With AMSET (r2SCAN's bands fitted to HSE06's, with spin-orbit coupling), we obtain for zinc-blende ZnS [F-43m] (temperature: 300, bands: hse06, carriers: holes, doping: 19) a share of polar phonons in the pure crystal's scattering of holes at 300 K of 82 %, a rate at which polar phonons scatter holes in the pure crystal at 300 K of 60.8 per ps and a Seebeck coefficient with 10¹⁹ holes per cm³ at 300 K by AMSET of 359 μV/K.

Calculations on orthorhombic PbICl [Pnma, no. 62] (temperature: 300, bands: hse06, carriers: holes, doping: 19) with AMSET (r2SCAN's bands fitted to HSE06's, with spin-orbit coupling) yield a share of polar phonons in the pure crystal's scattering of holes at 300 K of 95 %, a rate at which polar phonons scatter holes in the pure crystal at 300 K of 555.8 per ps and a Seebeck coefficient with 10¹⁹ holes per cm³ at 300 K by AMSET of 494 μV/K.

With AMSET (r2SCAN's bands fitted to HSE06's, with spin-orbit coupling), we obtain for rhombohedral NaAlS2 [R-3m, no. 166] (temperature: 300, bands: hse06, carriers: holes, doping: 19) a share of polar phonons in the pure crystal's scattering of holes at 300 K of 75 %, a rate at which polar phonons scatter holes in the pure crystal at 300 K of 111.0 per ps and a Seebeck coefficient with 10¹⁹ holes per cm³ at 300 K by AMSET of 464 μV/K.

With AMSET (r2SCAN's bands fitted to HSE06's, with spin-orbit coupling), we obtain for monoclinic PdCl2 [C2/m, no. 12] (temperature: 300, bands: hse06, carriers: holes, doping: 19) a share of polar phonons in the pure crystal's scattering of holes at 300 K of 72 %, a rate at which polar phonons scatter holes in the pure crystal at 300 K of 41.3 per ps and a Seebeck coefficient with 10¹⁹ holes per cm³ at 300 K by AMSET of 388 μV/K.

With DFT-r2SCAN, we obtain for ZrGeTe3Se [P21/m] (temperature: 300, carriers: holes, doping: 18) a share of polar phonons in the pure crystal's scattering of holes at 300 K of 90 %, a rate at which polar phonons scatter holes in the pure crystal at 300 K of 27.6 per ps and an electronic permittivity, as AMSET was given it of 12.8.

With AMSET (r2SCAN's bands fitted to HSE06's, with spin-orbit coupling), we obtain for K2In2SnO6 [C2/m] a share of polar phonons in the pure crystal's scattering of holes at 300 K of 90 %.

Calculations on calcite-type InBO3 (temperature: 300, bands: hse06, carriers: holes, doping: 19) with AMSET (r2SCAN's bands fitted to HSE06's, with spin-orbit coupling) yield a share of polar phonons in the pure crystal's scattering of holes at 300 K of 94 %, a rate at which polar phonons scatter holes in the pure crystal at 300 K of 213.8 per ps, a conductivity with 10¹⁹ holes per cm³ at 300 K by AMSET of 8 S/cm and a Seebeck coefficient with 10¹⁹ holes per cm³ at 300 K by AMSET of 475 μV/K.

Calculations on BeO [Pbca] (temperature: 300, bands: hse06, carriers: holes, doping: 19) with AMSET (r2SCAN's bands fitted to HSE06's, with spin-orbit coupling) yield a share of polar phonons in the pure crystal's scattering of holes at 300 K of 71 %, a conductivity with 10¹⁹ holes per cm³ at 300 K by AMSET of 29 S/cm and a Seebeck coefficient with 10¹⁹ holes per cm³ at 300 K by AMSET of 387 μV/K.

With AMSET without the carriers' screening of phonons (r2SCAN's bands fitted to HSE06's, with spin-orbit coupling), we obtain for tetragonal Sr2CdN2 [I4/mmm, no. 139] (temperature: 300, bands: hse06, carriers: holes, doping: 19) a share of polar phonons in the pure crystal's scattering of holes at 300 K of 94 %, a rate at which polar phonons scatter holes in the pure crystal at 300 K of 89.3 per ps, a conductivity with 10¹⁹ holes per cm³ at 300 K by AMSET of 19 S/cm and a Seebeck coefficient with 10¹⁹ holes per cm³ at 300 K by AMSET of 353 μV/K.

Calculations on tetragonal Mg2Zn3SeS4 [I-4m2, no. 119] with AMSET (r2SCAN's bands fitted to HSE06's, with spin-orbit coupling) yield a share of polar phonons in the pure crystal's scattering of holes at 300 K of 83 %.

With AMSET (r2SCAN's bands fitted to HSE06's, with spin-orbit coupling), we obtain for tetragonal ordered In0.5Al0.5I2 [I41/a, no. 88] (temperature: 300, bands: hse06, carriers: holes, doping: 19) a share of polar phonons in the pure crystal's scattering of holes at 300 K of 94 %, a rate at which polar phonons scatter holes in the pure crystal at 300 K of 508.1 per ps, a conductivity with 10¹⁹ holes per cm³ at 300 K by AMSET of 12 S/cm and a Seebeck coefficient with 10¹⁹ holes per cm³ at 300 K by AMSET of 405 μV/K.

Calculations on monoclinic GaPN2 [P21, no. 4] with AMSET (r2SCAN's bands fitted to HSE06's, with spin-orbit coupling) yield a share of polar phonons in the pure crystal's scattering of holes at 300 K of 87 %.